First-principles data

zinc-blende HgSe (F-43m)
functional: MS0
calculated gap between the highest occupied and lowest unoccupied levels: 0.000 eV

chalcopyrite silver gallium sulfide (I-42d, no. 122), germanium replacing sulfur, 1-in-16 replacement
functional: DFT-HSE06
calculated gap between the highest occupied and lowest unoccupied levels: 0.797 eV